We ran LDA on a neutral aluminum monovacancy (site 1 of 3) in Al$_{5}$B$_{2}$P$_{7}$ in Cm, monoclinic (28-atom cell) and found that its calculated HOMO-LUMO gap is 0.000 eV.
We ran PBE on substitutional indium on the zinc site in BeZnSe$_{2}$ in I$\bar{4}$2d, tetragonal (1 in 8) and found that its substitutional energy is 1.69 eV.
We ran r2SCAN on substitutional vanadium on the molybdenum site in ReMoO$_{6}$ in P4mm, tetragonal (1 in 4) and found that its near-Fermi-level density of states (DOS, window half-width ≈ 0.4 eV) is 0.162 states/eV per atom.
When the (110) surface plane of TiTaNb$_{2}$C$_{4}$ in P4mm, tetragonal (4.4 Å film) is calculated with r2SCAN, the surface formation energy is 1.80 J m⁻².
We ran r2SCAN on Ge$_{2}$Si$_{5}$C$_{5}$ in Cm, monoclinic and found that its average bond length from Ge to its 3 closest atoms is 2.234 Å.
When Sc7InN8 in C2/m is calculated with HSE03, the calculated max. energy gap near E$_{F}$ is 1.316 eV and the calculated HOMO-LUMO gap is 1.316 eV.
When substitutional bismuth on the tellurium site in zinc-blende CdTe (1 in 16) is calculated with PBEsol, the substitutional energy is 1.81 eV.
We ran PBEsol on ordered Cs$_{0.5}$Rb$_{0.5}$H in P4/mmm, tetragonal and found that its maximum zone-centre vibrational frequency of the computational cell is 567.8 1/cm and its formation energy referenced to the Fm$\bar{3}$m phases of RbH and CsH is 11.34 meV atom⁻¹.